{"formula": "CoSi", "sg": "P213", "case": "interstitial He, under 1 bar of He, if no compound forms", "xc": "RPBE on rescaled r²SCAN geometries", "remark": "not checked against measurements", "log10 of the equilibrium concentration of dissolved He in atoms per host atom at 100 °C": -85.3, "log10 of the equilibrium concentration of dissolved He in atoms per host atom at 400 °C": -50.0, "log10 of the equilibrium concentration of dissolved He in atoms per host atom at 800 °C": -33.6}